Simulation summary

[r2SCAN meta-GGA] hexagonal Cu10LaSr (space group #191): density of states within about 0.4 eV of the Fermi level = 0.467 states/eV per atom
[DFT (PBEsol)] Co5Pd (space group P-3m1), -2.4% uniaxial strain along [1-100], other dimensions held: density of states within about 0.4 eV of the Fermi level = 0.954 states/eV per atom, spin polarisation near the Fermi level = -47.71 %, largest spin moment on one atom = 1.783 μB, energy relative to the unstrained cell = 8.467 meV/atom, uniaxial stress, positive in tension = -10.45 GPa
[GFN1-xTB (tight binding)] orthorhombic ReMo3S8 (space group #44), uniaxially strained by +1.2% along [100] (remark: doubtful: it relaxed to a cell whose proportions differ from the given one's by over 8%): density of states within about 0.4 eV of the Fermi level = 0.225 states/eV per atom, energy relative to the unstrained cell = 0.924 meV/atom, uniaxial stress, positive in tension = 1.312 GPa
[PBE+D3(BJ)] Mo3VS7Se (space group Cm) (remark: doubtful): density of states within about 0.4 eV of the Fermi level = 0.256 states/eV per atom
[r2SCAN meta-GGA] monoclinic VHfO4 (space group #7) (remark: doubtful): density of states within about 0.4 eV of the Fermi level = 0.257 states/eV per atom, spin polarisation near the Fermi level = 99.62 %
[DFT-LDA] hexagonal AlB5As6 (space group #189) (remark: doubtful): density of states within about 0.4 eV of the Fermi level = 0.074 states/eV per atom
[DFT-LDA] monoclinic CoTi7Si8 (space group #6): density of states within about 0.4 eV of the Fermi level = 0.584 states/eV per atom
[DFT (PBE)] tetragonal Ta2ZrHfS8 (space group #89), in the unit cell of HfZrTi2S8 (remark: doubtful: the average over energy may be far from the value at the Fermi level itself, and can even change the other way): density of states within about 0.4 eV of the Fermi level = 0.557 states/eV per atom
[DFT (PBE)] rhombohedral Ni4Hf3 (space group #148), in the unit cell of Ti3Ni4: density of states within about 0.4 eV of the Fermi level = 0.595 states/eV per atom
[DFT (PBEsol)] tetragonal Ti2TaBa3O9 (space group #123), under 3 GPa: density of states within about 0.4 eV of the Fermi level = 0.180 states/eV per atom
[RPBE] Ru2CoPtSi8 (space group P4mm): density of states within about 0.4 eV of the Fermi level = 0.424 states/eV per atom
[DFT (PBE)] Co3NiSi8 (space group Pmmm), +3% biaxial strain in the (001) plane (remark: doubtful: the average over energy may be far from the value at the Fermi level itself, and can even change the other way): density of states within about 0.4 eV of the Fermi level = 0.285 states/eV per atom
[DFT-LDA] CoGa3 (space group P42/mnm), -1.5% uniaxial strain along [001] (remark: doubtful: the average over energy may be far from the value at the Fermi level itself, and can even change the other way): density of states within about 0.4 eV of the Fermi level = 0.330 states/eV per atom
[PBE+D3(BJ)] trigonal V4HfS5Se5 (space group #156), under 1 GPa (remark: doubtful): density of states within about 0.4 eV of the Fermi level = 0.601 states/eV per atom, spin polarisation near the Fermi level = 25.92 %
[LAK] orthorhombic NbW2TiO8 (space group #35): density of states within about 0.4 eV of the Fermi level = 0.327 states/eV per atom
[DFT-LDA] orthorhombic ZrGe2SiSe8 (space group #44), under 4 GPa: density of states within about 0.4 eV of the Fermi level = 0.470 states/eV per atom
[vdW-DF-cx] tetragonal Ni7Co2Fe2Mn (space group #115): density of states within about 0.4 eV of the Fermi level = 0.910 states/eV per atom, spin polarisation near the Fermi level = -26.96 %, largest spin moment on one atom = 3.015 μB
[r2SCAN+D3(BJ)-ATM] VW2NbS8 (space group Pmm2), +1.6% biaxial strain in the (010) plane, other dimensions held: density of states within about 0.4 eV of the Fermi level = 0.169 states/eV per atom, spin polarisation near the Fermi level = -37.83 %, largest spin moment on one atom = 1.080 μB
[optB88-vdW] orthorhombic TiWHf2O8 (space group #35), uniaxially strained by -3.6% along [001]: density of states within about 0.4 eV of the Fermi level = 0.380 states/eV per atom, spin polarisation near the Fermi level = 39.90 %, largest spin moment on one atom = 0.831 μB
[PBE+D3(BJ)] trigonal MoTa4S8 (space group #164), uniaxially strained by +1.5% along [0001]: density of states within about 0.4 eV of the Fermi level = 0.487 states/eV per atom, energy relative to the unstrained cell = 0.722 meV/atom, uniaxial stress, positive in tension = 1.002 GPa
[r2SCAN meta-GGA] trigonal TaSiC2 (space group #156): density of states within about 0.4 eV of the Fermi level = 0.329 states/eV per atom
[MS2] Co6HfZr2Si6 (space group C2/m): density of states within about 0.4 eV of the Fermi level = 0.427 states/eV per atom
[DFT (PBEsol)] trigonal Al2W3Ti3C4 (space group #156), in the unit cell of Zr3W3Al2C4: density of states within about 0.4 eV of the Fermi level = 0.459 states/eV per atom
[AM05] rocksalt vanadium monoxide, (110)-plane biaxial strain: +3%: density of states within about 0.4 eV of the Fermi level = 0.748 states/eV per atom, largest spin moment on one atom = 1.651 μB
[DFT (PBEsol)] monoclinic CrMoGe2S2 (space group #10), (001)-plane biaxial strain: +3%: density of states within about 0.4 eV of the Fermi level = 0.613 states/eV per atom, largest spin moment on one atom = 1.408 μB, energy relative to the unstrained cell = 10.60 meV/atom, mean in-plane stress, positive in tension = 3.040 GPa
[DFT (PBE)] Fe9Co7 (space group Pm-3m), -1.6% uniaxial strain along [110]: density of states within about 0.4 eV of the Fermi level = 0.633 states/eV per atom, spin polarisation near the Fermi level = -45.18 %, largest spin moment on one atom = 2.756 μB, energy relative to the unstrained cell = 2.496 meV/atom, uniaxial stress, positive in tension = -4.256 GPa
[DFT (PBEsol)] cubic ReW3O12 (space group #229) (remark: doubtful): density of states within about 0.4 eV of the Fermi level = 0.128 states/eV per atom
[r2SCAN+rVV10] monoclinic ZrHf5N6 (space group #10), (001)-plane biaxial strain: +2%: density of states within about 0.4 eV of the Fermi level = 0.283 states/eV per atom
[DFT (PBEsol)] orthorhombic Ti2ZrHfSi8 (space group #38), (001)-plane biaxial strain: +2%: density of states within about 0.4 eV of the Fermi level = 0.294 states/eV per atom, energy relative to the unstrained cell = 11.83 meV/atom, mean in-plane stress, positive in tension = 6.052 GPa
[revPBE] TaVO5 (space group Cmmm): density of states within about 0.4 eV of the Fermi level = 0.150 states/eV per atom
[DFT-LDA] tetragonal TaRhBa3O7 (space group #107) (remark: doubtful): density of states within about 0.4 eV of the Fermi level = 0.201 states/eV per atom
[PBE+D3(BJ)] trigonal ReTaS3Se (space group #156): density of states within about 0.4 eV of the Fermi level = 0.635 states/eV per atom, spin polarisation near the Fermi level = 5.37 %, largest spin moment on one atom = 0.206 μB